r2SCAN+rVV10 gives TlCsSiSe3 (P-1, #2) a CBM effective mass of 1.00 m₀. r2SCAN+rVV10 gives BeZnTe2 (Pmn21, #31) a hole effective mass along [100] of 0.19 m₀, a hole effective mass along [001] of 0.57 m₀ and an effective mass of holes in the b direction of 6.1 m₀. r2SCAN meta-GGA predicts that Sr5Si2N6 (C2/c) has an EFG V_zz (Si) of 3.09 ×10²¹ V/m² and a quadrupole asymmetry parameter for silicon of 0.69. r2SCAN+rVV10 predicts that ScYSb (I4/mmm, #139) has a CIELAB lightness L* of 63, a CIE 1976 a* coordinate of 4, a CIELAB b* (+ yellow, − blue) of -8 and a CIELAB chroma C* of 9.